monoclinic zirconium dioxide, Sr_Zr–Ge_Zr pair, charge -1, spin 1/2, about C1 symmetry, nucleus: Sr with 7 O at 2.29 to 2.57 Å, part of the defect, 4.45 Å from the atom with the most spin by HSE06 (remark: this charge is never the stable one; the isotropic part lacks core polarization) -> isotropic HFC of ⁸⁷Sr -7.59 MHz, ⁸⁷Sr anisotropic hyperfine coupling b (A∥ = a + 2b) -2.07 MHz
HfZrO4 (HZO) [Pc], Sr_Hf, polar orthorhombic phase, Hf and Zr in alternate (001) planes, charge -1, spin 1/2, about C1 symmetry, nucleus: Sr with 8 O at 2.32 to 3.06 Å, part of the defect, 2.34 Å from the atom with the most spin by PBEsol on HSE06 geometries (remark: this charge is never the stable one; the isotropic part lacks core polarization) -> isotropic HFC of ⁸⁷Sr -13.9 MHz, ⁸⁷Sr anisotropic hyperfine coupling b (A∥ = a + 2b) -6.79 MHz